DFT results

When the reaction cyclo[C(CHCH2)CHCHCHCH]* → cyclo[C(CHCH)CHCHCHCH]* + H* on Rh(211) is calculated with RPBE//rev-vdW-DF2 (remark: not checked against measurements), the ΔE_rxn (species adsorbed separately) is 0.54 eV. When splitting of an adsorbed CO species into atomic C and atomic O, both adsorbed on Ni(111) is calculated with r2SCAN+rVV10//rev-vdW-DF2 (remark: not checked against measurements), the ΔE_rxn (species adsorbed separately) is 1.05 eV.